DFT results

## bare Ru(0001), reaction [C5H14NSi]* + Hf(NMe2)4 → NMe2* + [C5H14NSi]Hf(NMe2)3* (Hf(NMe2)4 = tetrakis(dimethylamido)hafnium) at a full inhibitor layer of (dimethylamino)trimethylsilane (bound by SiMe3(NMe2) → SiC5H14N* + ½ H2; 1.9 per nm²), 1.57 nm² cell
optB88-vdW//r²SCAN+rVV10 results
remark: not checked against measurements; from a constrained structure, not a true saddle
ΔE_TS (vs. separated reactants): 1.25 eV
activation barrier from the adsorbed state: 2.11 eV

## amorphous Al2O3 surface bearing 7.2 OH groups per nm², reaction O-H* + MoCl5 → O-MoCl4* + HCl at a full inhibitor layer of butylphosphonic acid (bound by BuPO3H2 + OH* → PC4H10O3* + H2O; 5.4 per nm²), A = 1.11 nm² per cell
HSE06-D3(BJ)//r²SCAN+rVV10 results
remark: not checked against measurements; from a constrained structure, not a true saddle; one patch of a glass that a learned potential made; the reference layer relaxed to a lower form; the slab has a lower form
ΔE_TS (vs. separated reactants): 8.97 eV
activation barrier from the adsorbed state: 9.58 eV
increase in TS energy caused by the inhibitor, relative to the uninhibited surface, each at its best site: 10.42 eV

## bare Mo(110) surface, reaction [CH3O3S]* + MoCl5 → Cl* + [CH3O3S]MoCl4* at a full inhibitor layer of methanesulfonic acid (bound by MeSO3H → CH3SO3* + ½ H2; 5.9 per nm²), less one molecule per cell,, A = 1.54 nm² per cell
rev-vdW-DF2//r²SCAN+rVV10 results
remark: not checked against measurements; the reference layer relaxed to a lower form; the top may be a constrained point on the way into the layer
ΔE_TS (vs. separated reactants): -0.53 eV

## NH2/NH-terminated amorphous Si3N4 (4.3 NH2/nm², 4.3 NH/nm²), reaction N-H* + Mo(NtBu)2(NMe2)2 → N-Mo(NtBu)2(NMe2)* + HNMe2 (Mo(NtBu)2(NMe2)2 = bis(tert-butylimido)bis(dimethylamido)molybdenum) at a full inhibitor layer of acetic acid (bound by AcOH + NH2* → C2H3O2* + NH3; 4.3 per nm²), less one molecule per cell,, A = 1.16 nm² per cell
rev-vdW-DF2//r²SCAN+rVV10 results
remark: not checked against measurements; an unconfirmed saddle; its edge-sharing tetrahedra may be unusually reactive; one patch of a glass that a learned potential made; the slab has a lower form
ΔE_TS (vs. separated reactants): 0.82 eV
activation barrier from the adsorbed state: 1.66 eV
increase in TS energy caused by the inhibitor, relative to the uninhibited surface, each at its best site: 1.04 eV

## amorphous SiO2 surface bearing 4.1 OH groups per nm², reaction Mo(CO)6 → Mo(CO)5* + CO at a full inhibitor layer of trimethoxy(phenyl)silane (bound by SiPh(OMe)3 + H* → SiC8H11O2* + CH4O; 2.1 per nm²), less one molecule per cell,, A = 1.45 nm² per cell
HSE06-D3(BJ)//r²SCAN+rVV10 results
remark: not checked against measurements; one patch of a glass that a learned potential made; the reference layer relaxed to a lower form; the slab has a lower form
ΔE_TS (vs. separated reactants): 0.44 eV
activation barrier from the adsorbed state: 1.33 eV
increase in TS energy caused by the inhibitor, relative to the uninhibited surface, each at its best site: 0.19 eV
final-state energy with products adsorbed, relative to reactants at infinite separation: -0.02 eV
reaction energy to the fully separated products, referenced to the separated reactants: 0.13 eV

## bare Cu(111) surface, reaction [C4H10N]* + HfCp(NMe2)3 → NMe2* + [C4H10N]Hf(C5H5)(NMe2)2 (HfCp(NMe2)3 = (cyclopentadienyl)tris(dimethylamido)hafnium) at a full inhibitor layer of butylamine (bound by BuNH2 → C4H10N* + ½ H2; 6.1 per nm²), A = 1.48 nm² per cell
r²SCAN+rVV10 results
remark: not checked against measurements; a surface atom is drawn up, over an unknown barrier; an inhibitor lifts off the surface, over an unknown barrier; from a constrained structure, not a true saddle
ΔE_TS (vs. separated reactants): 2.76 eV
activation barrier from the adsorbed state: 3.24 eV

## H/Si(100)-(2×1) at one H per dimer atom, reaction [C4H10O3P]* + Ru(tmm)(CO)3 → [C4H10O3P]Ru(tmm)(CO)2* + CO (Ru(tmm)(CO)3 = tricarbonyl(trimethylenemethane)ruthenium) at a full inhibitor layer of butylphosphonic acid (bound by BuPO3H2 + H* → PC4H10O3* + H2; 5.1 per nm²), A = 1.18 nm² per cell
optB88-vdW//r²SCAN+rVV10 results
remark: not checked against measurements; from a constrained structure, not a true saddle
ΔE_TS (vs. separated reactants): 5.47 eV
activation barrier from the adsorbed state: 6.08 eV

## OH-terminated a-WO3 (4.1 OH/nm²) as a model for tungsten native oxide, reaction Ru(tmm)(CO)3 → Ru(tmm)(CO)2* + CO (Ru(tmm)(CO)3 = tricarbonyl(trimethylenemethane)ruthenium) at a full inhibitor layer of acetic acid (bound by AcOH + OH* → C2H3O2* + H2O; 3.4 per nm²), less one molecule per cell,, A = 1.46 nm² per cell
rev-vdW-DF2//r²SCAN+rVV10 results
remark: not checked against measurements; from a constrained structure, not a true saddle; one patch of a glass that a learned potential made
ΔE_TS (vs. separated reactants): 1.17 eV
activation barrier from the adsorbed state: 1.82 eV
increase in TS energy caused by the inhibitor, relative to the uninhibited surface, each at its best site: 0.11 eV

## TiN(111), with a full layer of O in the places of the next N, and H on one O in three, carrying the product of O-H* + MoO2Cl2 → O-MoO2Cl* + HCl, reaction MoO2Cl* + H2 → (MoO2Cl·H2)* (with its H-H bond parted), 0.93 nm² cell
RPBE//r²SCAN+rVV10 results
remark: not checked against measurements; other bonds change too
ΔE_TS (vs. separated reactants): 2.29 eV
largest local barrier along the path, from an on-path minimum: 1.87 eV
annealed-surface reaction energy, separated reactants to adsorbed products: -0.48 eV

## amorphous HfO2 surface bearing 6.7 OH groups per nm², reaction Hf(NMe2)4 → HfC8H24N4(H)* (in which the surface's O-H bond parts, with what it took from the surface in brackets; Hf(NMe2)4 = tetrakis(dimethylamido)hafnium) at a full inhibitor layer of methanesulfonic acid (bound by MeSO3H + OH* → CH3SO3* + H2O; 4.2 per nm²), A = 1.19 nm² per cell
ωB97M-V//r²SCAN+rVV10 results
remark: not checked against measurements; one patch of a glass that a learned potential made; other bonds change too
ΔE_TS (vs. separated reactants): 0.80 eV
activation barrier from the adsorbed state: 1.86 eV
increase in TS energy caused by the inhibitor, relative to the uninhibited surface, each at its best site: 3.45 eV

## bare W(110), reaction [C2H5S]* + HfCl4 → Cl* + [C2H5S]HfCl3 at a full inhibitor layer of diethyl disulfide (bound by Et2S2 → 2 C2H5S*; 2.7 per nm²), 1.48 nm² cell
optB88-vdW//r²SCAN+rVV10 results
remark: not checked against measurements; from a constrained structure, not a true saddle
ΔE_TS (vs. separated reactants): 0.11 eV
activation barrier from the adsorbed state: 0.73 eV

## bare Pt(111) surface, reaction Ru(tmm)(CO)3 → C7H5O3Ru* + H* (by C-H scission; Ru(tmm)(CO)3 = tricarbonyl(trimethylenemethane)ruthenium) at a full inhibitor layer of trimethoxy(propyl)silane (bound by Si(nPr)(OMe)3 → SiC6H15O3* + ½ H2; 1.8 per nm²), A = 1.67 nm² per cell
rev-vdW-DF2//r²SCAN+rVV10 results
remark: not checked against measurements; an unconfirmed saddle
ΔE_TS (vs. separated reactants): 1.23 eV
activation barrier from the adsorbed state: 1.68 eV
increase in TS energy caused by the inhibitor, relative to the uninhibited surface, each at its best site: 3.55 eV

## hydrogenated amorphous silicon carbide (SiC:H) with 42% H (modelled as Si40C44H60), reaction Si-C + HF → Si-F + H-C of one molecule with one Si-C bond, at one 1.92 Å bond picked as typical, with the attacked Si bonded to 4 C, and the leaving C to 2 H and 2 Si at angles of 103°, 109° and 120° to the bond
r²SCAN on r²SCAN+rVV10 geometries results
remark: barely checked against measurements; the glass is a bond-switching model; probably about 0.2 eV too low, to judge by coupled cluster on molecules; the highest of 2 saddles
E_TS (vs. free gas + empty glass): 2.13 eV
activation energy relative to the molecule's lowest-energy state next to the bond: 1.56 eV

## BPSG with an atomic ratio B:P:Si = 3:2:14 (modeled as Si28B6P4O75), reaction P=O + HF → P(F)-OH of one molecule with one P=O bond, at one 1.45 Å bond chosen for a low-energy saddle point, where the P under attack has 4 O neighbours and the O of the double bond has 1 P
PBE0-D3(BJ) on r²SCAN+rVV10 geometries results
remark: barely checked against measurements; the glass is a bond-switching model; other bonds change too; probably about 0.2 eV too low, to judge by coupled cluster on molecules; the highest of 2 saddles; a higher saddle may lie on the way
E_TS (vs. free gas + empty glass): 0.25 eV
activation energy relative to the molecule's lowest-energy state next to the bond: 0.81 eV

## a-SiCN:H with 21 at.% H (modeled as Si46N32C26H28), reaction Si-C + NH3 → Si-NH2 + H-C of one molecule with one Si-C bond, single site chosen for low TS energy, bond length: 1.96 Å, attacked Si coordination: 1 H + 3 C, leaving C coordination: 4 Si, angles to the bond at that C: 87°, 99°, 117°
PBE0-D3(BJ) on r²SCAN+rVV10 geometries results
remark: barely checked against measurements; the glass is a bond-switching model; other bonds change too; this glass's gap and easiest reactions may be those of defects; probably about 0.2 eV too low, to judge by coupled cluster on molecules; the highest of 2 saddles
E_TS (vs. free gas + empty glass): 0.19 eV
activation energy relative to the molecule's lowest-energy state next to the bond: 0.54 eV

## organosilicate glass (SiCOH) with one methyl group to three Si (modelled as Si30C10O55H30), reaction Si-CH3 + H2 → Si-H + CH4 of one molecule with one Si-CH3 bond, at one 1.83 Å bond picked for a low transition state, with the attacked Si bonded to 3 O and 1 C, and the leaving C to 3 H and 1 Si at angles of 107°, 112° and 113° to the bond
PBE0-D3(BJ) on r²SCAN+rVV10 geometries results
remark: barely checked against measurements; the glass is a bond-switching model; other bonds change too; probably about 0.2 eV too low, to judge by coupled cluster on molecules
E_TS (vs. free gas + empty glass): 2.85 eV
activation energy relative to the molecule's lowest-energy state next to the bond: 2.96 eV